Calculated properties

BaNiHfS<sub>3</sub> [#63] by hybrid DFT (HSE06) => calculated band gap E<sub>g</sub> 0.39 eV
Bi2CoPd3O8 [P-1] by hybrid DFT (HSE06) => calculated band gap E<sub>g</sub> 0.00 eV
ScPd<sub>9</sub>Te<sub>2</sub> [#123] by DFT (r2SCAN) => calculated band gap E<sub>g</sub> 0.00 eV
CaRh<sub>3</sub>O<sub>4</sub> [#223] by hybrid DFT (HSE06) => calculated band gap E<sub>g</sub> 0.00 eV